Crystal  Space group  Case  Theory  Minimum Sb–P interatomic distance in charge state -1 [Å]  off-center displacement of Sb (charge state -1) [Å]
ordered In0.5Al0.5P  P-4m2  substitutional Sb impurity at the In site  DFT (r2SCAN)  2.60  0.70